Calculated properties

Compound	Symmetry	System	Theory	Result
tetragonal Zn4Y8Ba5O21	#87	-	r2SCAN meta-GGA	vibrational free energy F_vib at T = 50 K 51 meV per atom; vibrational free energy F_vib at T = 100 K 49 meV per atom; vibrational free energy F_vib at T = 200 K 38 meV per atom; vibrational free energy F_vib at T = 298 K 17 meV per atom; vibrational free energy F_vib at T = 600 K -85 meV per atom; vibrational free energy F_vib at T = 1000 K -278 meV per atom
monoclinic Ba2CaB2O6	#12	-	r2SCAN meta-GGA	single-axis rms displacement u_rms (Ba, 0 K) 0.038 Å; single-axis rms displacement u_rms (Ca, 0 K) 0.045 Å; single-axis rms displacement u_rms (B, 0 K) 0.053 Å; single-axis rms displacement u_rms (O, 0 K) 0.062 Å
orthorhombic Fe2K3Se4	#62	-	r2SCAN+rVV10	single-axis rms displacement u_rms (K, 0 K) 0.066 Å; single-axis rms displacement u_rms (Fe, 0 K) 0.048 Å; single-axis rms displacement u_rms (Se, 0 K) 0.048 Å
zircon lutetium orthovanadate	-	conduction-band electrons	r2SCAN + SOC	(S²σ/τ)_max at T = 300 K 4.5 ×10¹⁰ W/(m K² s); (S²σ/τ)_max at T = 600 K 12 ×10¹⁰ W/(m K² s); (S²σ/τ)_max at T = 900 K 20 ×10¹⁰ W/(m K² s)